First-principles data

With GGA-PBE, we obtain for AlB2N2P (I-4m2) (+2.4% biaxial strain in the (001) plane) a calculated smallest direct gap of 1.295 eV. With GW (G0W0@PBE), we obtain for LiF (+1% uniaxial strain along [001]) a calculated smallest direct gap of 13.45 eV. Experiment gives unstrained LiF (NaCl structure, Fm-3m) a band gap of 13.6 eV. With HSE06@PBE, we obtain for B2AsSb (R3m) (at 2 GPa) a calculated smallest direct gap of 2.237 eV. Calculations on antifluorite Na2Se (+1% biaxial strain in the (111) plane, other dimensions held) with GW (G0W0@PBE) yield a calculated smallest direct gap of 3.469 eV. With HSE06@PBE, we obtain for CaC2-type BaO2 (at 7.5 GPa) a calculated smallest direct gap of 3.856 eV. Calculations on HgGa2Se4 (I-4) (on the lattice of HgGa2S4) with DFT-LDA yield a calculated smallest direct gap of 0.988 eV. When unstrained HgGa2Se4 (thiogallate, I-4) is measured, the smallest direct gap is 1.95 eV (300 K, optical). With GGA-PBEsol, we obtain for AlB2N3 (I-4m2) (-1.6% biaxial strain in the (001) plane) a calculated smallest direct gap of 3.593 eV. Calculations on tetragonal ZnMg3O4 (P4/mmm) (-1.6% biaxial strain in the (001) plane) with DFT-LDA yield a calculated smallest direct gap of 3.641 eV. With GW (G0W0@PBE), we obtain for cubic SrF2 (at 20 GPa) a calculated smallest direct gap of 11.29 eV. With GGA-PBEsol, we obtain for rhombohedral ZnMgSe2 (R-3m) (+2% biaxial strain in the (0001) plane) a calculated smallest direct gap of 0.497 eV. With GW (G0W0@PBE), we obtain for FeAs2 (Pnnm) a calculated smallest direct gap of 0.610 eV. With PBE0, we obtain for β-AgI (P63mc) a calculated smallest direct gap of 2.721 eV. In the lab, it shows a band gap of 2.8 eV (wurtzite, 300 K).